First-principles data

compound & space group & system & theory & remark & net spin magnetic moment per cell [μ_B] & maximum local spin moment [μ_B] \\
\hline
Ga2Al5N7 & R3m & C substituting for N (site 1 of 7), 14.3% C & MGGAC & doubtful: the moment doesn't fit the electron count, so bands are partly filled on this k-mesh & 0.804 & 0.409 \\
NaAgV$_{2}$O$_{4}$F$_{4}$ & P2/c & $\mathrm{Hf_{V}}$, site fraction 1/8 & vdW-DF2 & - & 1 & 0.302 \\
α-arsenic telluride & - & $\mathrm{Mo_{Te}}$ (site 1 of 3), site fraction 1/18 & LDA & doubtful & 0.002 & 0.001 \\
fergusonite YNbO4 & C2/c & Rh substituting for Nb, 1 in 4 & AM05 & - & 2 & 0.957 \\
Ga$_{4}$N$_{3}$P & I-42m & $\mathrm{C_{N}}$ (site 2 of 2), 8.33% C doping & TPSS & doubtful & 0.333 & 0.104 \\
CdHgSSe & Cm & $\mathrm{As_{S}}$ (site 1 of 4), site fraction 1/8 & HSE06 & doubtful & 0.000 & 0.000 \\
CdZn$_{5}$S$_{6}$ (cadmium zinc sulfide) & R3 & $\mathrm{H_{i}}$[0], 24-atom supercell & r2SCAN & - & 1 & 0.171 \\
K$_{2}$LiGaAs$_{2}$ (potassium lithium gallium arsenide) & Cmce & $\mathrm{Pb_{Ga}}$, site fraction 1/4 & r2SCAN+rVV10 & doubtful: the moment doesn't fit the electron count, so bands are partly filled on this k-mesh & 0.875 & 0.101 \\
Sc$_{2}$Ga$_{2}$GeO$_{8}$ & C2/m & $\mathrm{v_{Sc}}$[0], 26-atom supercell & r2SCAN & - & 3 & 0.796 \\
CsHF & C2/m & $\mathrm{Ba_{Cs}}$, site fraction 1/8 & r2SCAN & - & 1 & 0.010 \\
MgGaAlSe2Te2 & P1 & Sb substituting for Se (site 1 of 2), 1 in 10 & r2SCAN+D3(BJ) & - & 1 & 0.343 \\
Li$_{2}$HfTeO$_{6}$ & R3 & $\mathrm{N_{O}}$ (4-fold site), site fraction 1/24 & r2SCAN & - & 1 & 0.703 \\